crystal	system	functional	remark	result
TiN/Al0.67Sc0.33N/TiN stack in short circuit ((0001)-oriented wurtzite film, Ti-terminated (111) electrodes)	single-domain film of 10 cation layers, zigzag-chain ordering of the minority cation, abrupt interfaces, rocksalt TiN coherently strained to the film	PBEsol on r2SCAN+rVV10 geometries	not checked against measurements; the electrode is strained by up to 5.6%	out-of-plane electric field in the film (negative if it opposes the polarization) 4.3 MV/cm
freestanding polar orthorhombic (Pmn2_1) HfO2 (010) slab with 2 cation layers	indices based on a 3.4 × 5.1 × 3.8 Å unit cell, bare surfaces	r2SCAN+rVV10	not checked against measurements	mean bond length in cation layer 1 (counted from the surface, mean of both faces) 2.038 Å